orthorhombic Cl1 F3 Pd1 Rb2 (space group Amm2), (110) facet, 5.3 Å thick by DFT (r2SCAN) -> valence band maximum below the vacuum level 5.00 eV
orthorhombic Pb1 Sn3 Te4 (space group Cmmm), In substituting for Sn (InSn) (site 1 of 2), sublattice concentration 1/12 by DFT (r2SCAN) -> lattice parameter a 9.040 Å, b-axis length 12.81 Å, cell length c 4.531 Å, average nearest-neighbor distance at the 6-coordinate dopant site 3.161 Å, relative change in volume per atom -0.544 %
Ir3Rh5 (space group Pmm2), neutral Rh vacancy (site 2 of 4), 32-atom cell by DFT (PBEsol) -> density of states within about 0.4 eV of the Fermi energy 1.179 states/eV per atom
orthorhombic Ag1 Mg4 Y1 (space group Pmma), (001) facet, 22.9 Å thick by hybrid DFT (HSE06) -> theoretical electronic band gap 0.00 eV
Ir3Cu2 (space group R-3m) by optB88-vdW -> density of states within about 0.2 eV of the Fermi energy 0.931 states/eV per atom
tetragonal Pd3 Te1 (space group I-4), (110) facet, 14.4 Å thick by HSE03 -> electron work function 4.64 eV
trigonal Ba3 O9 Ta1 Zr2 (space group P-3m1), neutral O vacancy (VO) (next to 2 Zr), supercell size: 30 atoms by hybrid DFT (HSE06) -> density of states within about 0.4 eV of the Fermi energy 0.213 states/eV per atom
Mg4NiCu2 (space group R-3m), neutral Mg-on-Ni antisite, 28-atom cell, from the pure elements by PET-OMat-S (machine-learned potential) -> E_f 0.60 eV
TaS2 (space group C2/m) by rVV10 -> density of states within about 0.4 eV of the Fermi energy 0.488 states/eV per atom
tetragonal K1 P2 Rh2 (space group I4/mmm) by vdW-DF-cx -> density of states within about 0.2 eV of the Fermi energy 0.327 states/eV per atom
monoclinic Ge9 Si5 (space group Cm) by hybrid DFT (HSE06) -> theoretical widest gap in the density of states around E_F 1.019 eV, theoretical electronic gap between occupied and empty levels 1.019 eV
Rb2CuVS4 (space group Fddd), (010) surface, 13.2 Å film by HSE12s -> theoretical E_g (direct) 2.112 eV